Simulation summary

Within DFT (r2SCAN), Hg3ZnSe4 (space group I-42m) is found to have a volume of 28 Å^3/atom. La3BiSe6 (space group Cmc21) was studied in r2SCAN+rVV10, where its volume equals 31 Å^3/atom. Rb12O5F2 (space group C2/m) was studied in DFT (r2SCAN), where its volume equals 26 Å^3/atom. Within r2SCAN+rVV10, MnMo2S4 (space group C2/m) is found to have a volume of 17 Å^3/atom.